## bare monoclinic HfO2(001), surface Hf atom (bonded to 5 O and H, and to 2 C of the adsorbate; 0.8 Å below the adsorbate-free surface's top heavy atom) beside intact adsorbed ZnEt2, coverage 0.95 per nm²
PBEsol ΔSCF on r2SCAN+rVV10 geometries results
remark: its lab check passed, but had no case like this; the surface is metastable, as it has a lower form; less sure for a transition metal in a compound
core-level Hf 4f7/2 binding-energy shift (relative to the substrate's own line): 0.11 eV